Compound & System & Method & Remark & Initial-state chemical shift of the Ga 1s binding energy from its mean in the defect-free film [eV] & Initial-state chemical shift of the Ga 1s XPS binding energy from the same atom's defect-free value [eV] \\
\hline
glassy InGaZnO4 & Ga atom (bonded to 4 O; 2.55 Å from the defect) at an O vacancy holding two H (charge 0; as one H on metal and a hydroxyl; the missing O was bonded to 3 In; nearest metals In at 2.0 Å, In at 2.1 Å, In at 2.3 Å, Zn at 3.0 Å and Zn at 3.2 Å) & r2SCAN & not checked against measurements; a learned potential made the glass; it may ionize in a larger cell; includes a lasting rearrangement of the glass; with the core hole its sign may differ & 0.04 & 0.17 \\
glassy Ga2O3 & Ga atom (bonded to 6 O; to 5 O without the defect; 3.21 Å from the defect) at interstitial H (charge -1; as a hydroxyl; nearest metals Ga at 2.2 Å, Ga at 2.7 Å, Ga at 3.0 Å, Ga at 3.2 Å and Ga at 3.3 Å) & r2SCAN & not checked against measurements; a learned potential made the glass; metals trap two of the electrons, and in HSE06 such forms are almost never as stable as charge +1; includes a lasting rearrangement of the glass; without the cell's charged background, about 0.2 eV higher per unit of positive charge; with the core hole its sign may differ & -0.54 & -0.76 \\
amorphous Ga-Zn oxide (Ga:Zn = 5:1) & Ga atom (bonded to 5 O; 3.86 Å from the defect) at interstitial H (charge -1; as a hydroxyl; nearest metals Ga at 2.3 Å, Zn at 2.4 Å, Ga at 2.5 Å, Ga at 2.6 Å and Ga at 2.7 Å) & r2SCAN & not checked against measurements; a learned potential made the glass; metals trap two of the electrons, and in HSE06 such forms are almost never as stable as charge +1; includes a lasting rearrangement of the glass; without the cell's charged background, about 0.2 eV higher per unit of positive charge; with the core hole its sign may differ & -0.04 & -0.06 \\